Computed values

CaMnN3 [Cmcm] by HSE06 -> computed energy band gap 0.0 eV
Rb2UAs2S6 [C2/m] by r²SCAN+rVV10 -> computed energy band gap 0.9 eV
triclinic BaMn2O14P4 [P-1] by HSE06 -> computed energy band gap 3.1 eV
tetragonal BeLi2Se4Si [I-4] by HSE06 -> computed energy band gap 3.6 eV
Rb3NaAg2H6 [P-3m1] by HSE06 -> computed energy band gap 2.8 eV
tetragonal Ba3O4Pt [I4/mmm] by GW (G0W0@r²SCAN) -> computed energy band gap 3.2 eV
Sr3CoTi2O9 [P-3m1] by r²SCAN+U -> computed energy band gap 1.2 eV
trigonal Br9Cs3LiPu2 [P-3m1] by HSE06 -> computed energy band gap 0.0 eV